Simulation summary

crystal	space group	case	theory	remark	result
a-SiO₂ slab with 4.1 surface OH per nm²	-	reaction O-H* + AlMe2(OiPr) → O-AlMe(OiPr)* + CH4 (AlMe2(OiPr) = isopropoxodimethylaluminium) at a full inhibitor layer of bis(dimethylamino)dimethylsilane (bound by SiMe2(NMe2)2 + H* → SiC4H12N* + C2H7N; 2.1 per nm²), 1.45 nm² cell	HSE06-D3(BJ)//r2SCAN+rVV10	not checked against measurements; one patch of a glass that a learned potential made; the slab has a lower form	apparent activation energy relative to the separated reactants -0.09 eV; activation barrier from the adsorbed state 1.28 eV; ΔE_TS = E_TS(with inhibitor) − E_TS(without inhibitor), best site on each surface 1.03 eV; reaction energy from the separated reactants to the adsorbed products -1.65 eV; ΔE, separated reactants → separated products -1.71 eV
W	Im-3m	Ta on W's site	r2SCAN	-	defect relaxation volume (216-site supercell) 1.7 Å³; nearest defect atom–W distance 2.76 Å; Bader net charge of the tantalum atom forming the defect 0.81 e
regular Hf-O bond near the interface of HfO2/nitrided SiO2 on Si(001)	-	1.1 Å into the amorphous SiO2 from interface 2, the first interface of SiO2 with HfO2, total charge 0, reaction: Hf-O + H2 → Hf-H + H-O	HSE06	one path at one site in one model; the bonds that change differ from those named; an end point may not be fully relaxed; not checked against measurements	ΔE‡ (forward) 2.34 eV; activation energy for the reverse reaction, E_a,r 0.77 eV; reaction energy (negative = exothermic) 1.57 eV
CH₂NH₂(a) → CHNH₂(a) + H(a) on Al₃Sc(111)-Al/Sc	-	-	harmonic transition-state theory on rev-vdW-DF2	this method missed its lab check on barriers	decadic logarithm of the forward rate coefficient in s⁻¹ at 200 °C 2.5; decadic logarithm of the forward rate coefficient in s⁻¹ at 300 °C 4.3; decadic logarithm of the forward rate coefficient in s⁻¹ at 400 °C 5.6; log10(k_rev/s⁻¹) at 300 °C, per site at unit coverages 1.7